First-principles data

With DFT-r2SCAN, we obtain for Ni$_2$SeTe$_2$ (No. 2) a lattice parameter a of 6.299 Å, a unit cell dimension b of 6.472 Å, a cell length c of 6.528 Å, a volumetric mass density of 7.274 g/cm^3, a mean nearest-neighbor separation of 2.424 Å and a minimum nearest-neighbour distance of 2.357 Å.
Calculations on a (110) slab of WIr$_3$Co$_2$ (roughly 8 angstroms thick, using the ordered phase's crystallographic axes, outermost cobalt atoms replaced by ruthenium) with DFT-HSE06 yield a net magnetic moment μ of 0.70 Bohr magnetons per atom.
Calculations on a substitutional Si impurity at the As site in MgNi$_2$AsO$_6$ (No. 146) (substituted fraction x = 1/4) with DFT-HSE06 (remark: doubtful: the cells may differ in a second way, such as a distortion that only some of them made, so their differences needn't come from the stated change) yield a mean density of states in a window of roughly ±0.4 eV centred on E$_F$ of 0.000 states/eV per atom.
With DFT-PBEsol, we obtain for the (11$\bar{2}$0) facet of Cr$_2$TaNbC$_4$ (No. 166) (7.7 Å thick film) an E$_{surf}$ of 3.16 J m-2.
With PBEsol+DMFT, we obtain for Ti substituting for Ir in NaBaIrH6 (F-43m) (1 in 4) a largest paramagnetic-state d-shell local moment at long times of 1.005 μ_B and a largest unscreened (instantaneous) d-shell local moment of 1.485 μ_B.
Calculations on a neutral Rh vacancy in La2Rh3Zn (R-3m) (24-atom cell) with DFT-r2SCAN yield a mean outward relaxation of the nearest neighbours around the defect of -0.001 Å and a largest atomic shift in the host crystal of 0.244 Å.
Calculations on an atomically thin sheet of 14H polytype of plumbous iodide (thickness of 2 layers) with TASK yield an E$_{vac}$ − E$_{CBM}$ of 2.85 eV.
Calculations on a substitutional Fe impurity at the Sb site (3-fold site) in Sb$_2$AsS$_2$ (No. 12) (substituted fraction x = 1/12) with r²SCAN+D3(BJ) yield an energy of substitution of 1.59 eV.
With DFT-PBEsol, we obtain for a substitutional Zn impurity at the vanadium site in TaVO$_5$ (No. 62) (substituted fraction x = 1/4) an energy of substitution of 9.87 eV.
Calculations on a neutral S vacancy (site 1 of 3) in Ge$_7$S$_3$Se$_4$ (No. 8) (supercell of 42 atoms) with DFT-PBEsol yield a mean outward relaxation of the nearest neighbours around the defect of -0.175 Å and a largest atomic shift in the host crystal of 0.506 Å.
With r²SCAN+D3(BJ)-ATM, we obtain for an atomically thin sheet of WMoS$_3$Se (No. 8) (1 monolayer) a calculated band-gap energy of 1.75 eV.
With DFT-r2SCAN, we obtain for Mg2Zn3STe4 (R3m) an average volume per atom of 28.3 Å³ per atom.